When a surface O atom (bonded to H and Si, and to Al of the adsorbate; 0.1 Å below the adsorbate-free surface's top heavy atom) beside the adsorbed product of the step O-AlMe(OiPr)* + H → O-AlMe(OCMe2)* + H2 (earlier: AlMe2(OiPr) monomer binds at O-H and loses Me as CH4) on silanol-terminated SiO$_2$ (α-cristobalite, (101) face) with 4.9 single ≡Si–OH sites per nm² (adsorbed at a surface density of 0.61 × 10¹⁴ per cm²) is calculated with HSE06 ΔSCF on r²SCAN+rVV10 geometries (remark: its lab check passed, but had no case like this; the product may have lower forms), the O 1s XPS binding energy referred to the vacuum level of the surface before adsorption and calibrated to a single measured peak is 540.00 eV and the binding energy offset of the oxygen 1s photoemission peak from the substrate's own peak is 2.05 eV.
We ran r²SCAN ΔSCF on r²SCAN+rVV10 geometries on a surface O atom (bonded to Hf, and to Hf of the adsorbate; level with the adsorbate-free surface's top heavy atom) beside the adsorbed product of the step O-H* + (O)2Hf(NEtMe)2* → (O)3Hf(NEtMe)* + HNEtMe (earlier: Hf(NEtMe)4 binds at O-H and loses NEtMe as HNEtMe, then the grafted group loses NEtMe as HNEtMe to another O-H) on hydroxylated monoclinic HfO2(-111), with 2.3 terminal OH and 2.3 bridging OH per nm² (coverage 0.76 per nm²) (remark: its lab check passed, but had no case like this; the product may have lower forms) and found that its O 1s XPS binding energy referred to the vacuum level of the surface before adsorption and calibrated to a single measured peak is 534.82 eV, its binding energy offset of the oxygen 1s photoemission peak from the substrate's own peak is -0.38 eV, its initial-state term of ΔE$_B$(O 1s) relative to the substrate line is -0.50 eV and its screening component of the substrate-referenced oxygen 1s binding-energy shift is 0.12 eV.
When a surface O atom (bonded to Ga and In, and to Si of the adsorbate; 0.1 Å below the adsorbate-free surface's top heavy atom) beside intact adsorbed Si2Cl6 on clean amorphous InGaZnO$_4$ surface (adsorbed at a surface density of 0.86 × 10¹⁴ per cm²) is calculated with PBEsol ΔSCF on r²SCAN+rVV10 geometries (remark: its lab check passed, but had no case like this; one small patch, and a learned potential made the glass; at best metastable, as a reacted form is lower), the O 1s XPS binding energy referred to the vacuum level of the surface before adsorption and calibrated to a single measured peak is 537.69 eV and the binding energy offset of the oxygen 1s photoemission peak from the substrate's own peak is 1.60 eV.
When a surface O atom (bonded to 3 Al; 3.0 Å below the adsorbate-free surface's top heavy atom) beside reacted HBr (split into Br (with no bond to the surface) and H (on O)) on amorphous Al2O3 with 7.2 OH per nm² (coverage 0.90 per nm²) is calculated with r²SCAN ΔSCF on r²SCAN+rVV10 geometries (remark: its lab check passed, but had no case like this; one small patch, and a learned potential made the glass; the surface is metastable, as it has a lower form; other products may be lower), the O 1s XPS binding energy referred to the vacuum level of the surface before adsorption and calibrated to a single measured peak is 535.69 eV, the binding energy offset of the oxygen 1s photoemission peak from the substrate's own peak is -0.34 eV, the initial-state term of ΔE$_B$(O 1s) relative to the substrate line is -0.56 eV and the screening component of the substrate-referenced oxygen 1s binding-energy shift is 0.22 eV.
We ran HSE06 ΔSCF on the mean line of the regular O atoms inside the amorphous HfSiO4 in a stack of HfSiO$_4$ on (001)-oriented Si (remark: one small model of the interface) and found that its E$_{VBM}$(Si) − E$_{CL}$(O 1s), calibrated to one experimental line is 531.21 eV.
When a surface O atom (bonded to 3 Zr; 1.7 Å below the surface's top heavy atom; one of 4 alike) of bare monoclinic ZrO2(001) is calculated with HSE06 ΔSCF on r²SCAN+rVV10 geometries (remark: its lab check passed, but had no case like this; the surface is metastable, as it has a lower form), the O 1s core-electron binding energy (CEBE) relative to vacuum after calibration to a single measured line is 535.98 eV and the binding energy offset of the oxygen 1s photoemission peak from the substrate's own peak is 0.30 eV.
When an O atom (in OH; bonded to H, and to 2 Ru of the surface) of the adsorbed product of the step H2O → OH* + H* (H2O dissociates at a bond to H) on Ru(0001)-(2×2) with 0.25 ML of O in hcp sites (adsorbed at a surface density of 0.99 × 10¹⁴ per cm²) is calculated with PBEsol ΔSCF on r²SCAN+rVV10 geometries (remark: the product may have lower forms), the O 1s binding energy (referenced to the Fermi level, calibrated to one measured line) is 530.98 eV.
When hydroxylated wz-ZnO(0001) (5.6 μ-OH nm⁻²) is calculated with r²SCAN ΔSCF on r²SCAN+rVV10 geometries (remark: the slab has an unscreened polarization field), the vacuum-referenced O 1s XPS binding energy of the interior component at a depth of roughly 5 Å (calibrated to a single measured peak) is 533.28 eV.